{"formula": "ZnPdO3 (zinc palladium oxide)", "sg": "R-3", "xc": "r²SCAN", "K_0 [GPa]": 184}
{"formula": "Ge2SeS", "sg": "Pmc21", "xc": "r²SCAN", "modulus of rigidity (G) [GPa]": 17, "Young's modulus [GPa]": 42}
{"formula": "Th2SiC (10-11) surface", "sg": "P63/mmc", "xc": "r²SCAN", "remark": "perhaps lowered by a distortion", "surface energy γ [J/m2]": 0.5}
{"formula": "InSbO2F4", "sg": "P21/c", "xc": "r²SCAN+rVV10", "mass per unit volume [g/cm3]": 5.65, "E_hull (compound itself excluded from the hull) [meV atom⁻¹]": 33, "cohesive energy per atom [eV atom⁻¹]": 4.12}